DFT results

| compound | space group | case | method | result |
|---|---|---|---|---|
| LaYAl2O6 | P-3m1 | - | PBEsol | hole effective mass (harmonic mean over directions) 1.686 m₀ |
| rhombohedral lithium hexafluorophosphate (LiPF6) | R-3 | - | r2SCAN | computed bandgap energy 9.17 eV |
| rhombohedral tin(II) iodide (SnI2) | R-3m | with the lattice vectors of PbI2 | rVV10 | minimum optical phonon frequency ω_min at the Γ point (imaginary modes negative) 17.86 cm-1 |
| trigonal NbMoS2Se2 | P3m1 | - | GFN1-xTB (tight binding) | DOS at the Fermi level 1.003 states/eV per atom |